Simulation summary

| Crystal | Symmetry | Case | Theory | Unit-cell edge length a [Å] | Lattice parameter c [Å] | Mean distance between the dopant and its 3 nearest neighbours [Å] | Atomic volume change ΔΩ/Ω_0 [%] |
|---|---|---|---|---|---|---|---|
| ordered In0.625Ga0.375Se0.625S0.375 | P3m1 | P replacing S (PS) (site 1 of 3), 1/9 substitution | r2SCAN+D3(BJ) | 3.866 | 32.58 | 2.374 | -0.456 |